Calculated properties

According to r²SCAN, cupromolybdite (Cu3Mo2O9) has a theoretical density of 4.51 g/cc, a decomposition energy ΔEd (compound minus competing phases) of 10 meV per atom and a cohesive energy of 4.98 eV/atom.
At the r²SCAN level, wolframite-type MgMoO4 shows a theoretical density of 4.69 g/cc, a decomposition energy ΔEd (compound minus competing phases) of 6 meV per atom and a cohesive energy of 5.60 eV/atom.
At the r²SCAN level, AlSI (P21/m) shows a theoretical density of 3.15 g/cc, a decomposition energy ΔEd (compound minus competing phases) of 52 meV per atom and a cohesive energy of 3.61 eV/atom.
According to r²SCAN, Ti4CrGe3 (P-31m) has a theoretical density of 6.24 g/cc, a decomposition energy ΔEd (compound minus competing phases) of 23 meV per atom, a cohesive energy of 4.86 eV/atom and a DOS(EF) of 0.49 per eV per atom.
At the r²SCAN level, C16 Zr2Ni (I4/mcm) shows a theoretical density of 7.29 g/cc, a decomposition energy ΔEd (compound minus competing phases) of -1 meV per atom, a cohesive energy of 5.65 eV/atom and a DOS(EF) of 0.945 per eV per atom. When Zr2Ni (I4/mcm) is measured, the density is 7.234 g/cm³ (single crystal, 293 K).
At the r²SCAN level, hexagonal TaNiP (No. 189) shows a theoretical density of 11.66 g/cc, a decomposition energy ΔEd (compound minus competing phases) of 73 meV per atom, a cohesive energy of 6.07 eV/atom and a DOS(EF) of 0.44 per eV per atom.
At the r²SCAN level, ZrAuIn (F-43m) shows a theoretical density of 9.90 g/cc, a decomposition energy ΔEd (compound minus competing phases) of -73 meV per atom and a cohesive energy of 4.44 eV/atom.
At the revTPSS level, tetragonal CrNi4 (No. 87) shows a theoretical density of 9.13 g/cc and a DOS(EF) of 1.15 per eV per atom.